Simulation summary

compound	space group	case	functional	remark	E_form [eV/atom]
monoclinic Sb6STe8	Cm, #8	-	LDA	doubtful: it includes the strain energy of another functional's geometry	-0.1
orthorhombic Ca4AuSnN2	Amm2, #38	-	PBEsol	-	-0.8
tetragonal VW2Si6	I4/mmm, #139	-	HSE06	doubtful: it includes the strain energy of another functional's geometry	-0.4
triclinic Zn6S2TeSe3	P1, #1	-	PET-MAD-S 1.6 (machine-learned potential)	-	-0.9
monoclinic ordered Cs0.5Rb0.5Ag3S2	C2/m, #12	-	PBEsol	-	-0.4
hexagonal caesium auride oxide (Cs3AuO)	P6_3/mmc, #194	-	r2SCAN	-	-0.9
monoclinic Nb2WS6	C2/m, #12	two-dimensional crystal, 1 layer	rVV10	-	-0.9
monoclinic ordered LaZn0.25Cd0.5Hg0.25Si	C2, #5	-	r2SCAN	-	-0.6
triclinic YBi2ScO6	P1, #1	-	WC	doubtful: it includes the strain energy of another functional's geometry	-2.5
tetragonal TaNiAl2	P4/mmm, #123	-	vdW-DF-C09	doubtful: it includes the strain energy of another functional's geometry	-0.4
tetragonal Pt3In	I4/mmm, #139	-	LDA	-	-0.3
tetragonal CaYSn2	P4/mmm, #123	-	r2SCAN+SOC	-	-0.7
Hf3TiS5Se3	Cm	sheet, 1 layer	mBEEF	doubtful: it includes the strain energy of another functional's geometry	-1.5
monoclinic ZrSeTe	P2_1/m, #11	two-dimensional crystal, 1 layer	MACE-MPA-0 (machine-learned potential)	doubtful: it includes the strain energy of another functional's geometry	-1.1
monoclinic indium orthovanadate	C2/m, #12	-	LDA	doubtful: it includes the strain energy of another functional's geometry	-2.3
orthorhombic MnCo5	Amm2, #38	-	SevenNet-l3i5 (machine-learned potential)	-	0.0